DFT results

YTlGeBr$_6$ (P312) by r2SCAN+rVV10 -> EFG tensor eigenvalue V$_{zz}$ for Tl -0.174 ×10²¹ V/m², EFG asymmetry (Tl) 0.00, EFG tensor eigenvalue V$_{zz}$ for Y -0.021 ×10²¹ V/m², EFG asymmetry (Y) 0.00, EFG tensor eigenvalue V$_{zz}$ for Ge -0.29 ×10²¹ V/m², EFG asymmetry (Ge) 0.00
BiSbTe3 (P21/m) by r2SCAN+rVV10 shifted to the HSE06 gap -> computed absorption edge offset above E$_g$ 0.24 eV, direct absorption onset at α = 10 μm⁻¹ 1.22 eV, α at 589 nm (direct transitions only) 59 per μm, ideal solar cell efficiency for a 0.5 μm thick absorber with direct absorption only 22.6 %
Tl2CrUCl8 (P-1) by r2SCAN+U+rVV10 -> N$_v$ at 300 K 8.5e+20 cm^-3, E(VB) − E(VB−1) in the spin channel of the valence-band maximum 0.13 eV, splitting between the highest spin-up and highest spin-down valence states 1.27 eV
OsMg$_2$RaH$_8$ (P4$_2$/mmc) by r2SCAN -> effective hole mass parallel to the ab plane 5.2 mₑ, c-axis hole effective mass 1.9 mₑ
Pd$_4$Ba$_2$Ge$_3$Sb (P$\bar{4}$m2) by r2SCAN -> computed SOC-corrected band gap 0.00 eV
GdNdS$_3$ (Cmcm) by HSE06 (remark: 4f levels left out) -> computed band-gap energy 1.35 eV
NaCuMgS2 (P2/c) by HSE06 -> computed smallest direct gap 3.77 eV, computed SOC-corrected band gap 3.58 eV
SrAg2BiSb (P4/nmm) by r2SCAN+rVV10 -> formation energy from the elements -0.47 eV per atom